Calculated properties

1. alpha-TiO (010) surface, outermost layer TiO, subsurface TiO: DFT-r2SCAN surface formation energy 1.37 J/m^2
2. YF3 (10-11) surface (P-3c1, trigonal), outermost layer 2 F, subsurface F: DFT-r2SCAN surface formation energy 0.88 J/m^2
3. CuCrO2 (P63/mmc), (10-11) surface, ending in half a plane of O over half a plane of CuO, half a plane of Cr, half a plane of CuO, half a plane of O and Cr: r2SCAN+U surface formation energy 1.59 J/m^2
4. In6Bi (10-11) surface (R-3, rhombohedral), outermost layer In, subsurface In and In: DFT-r2SCAN surface formation energy 0.37 J/m^2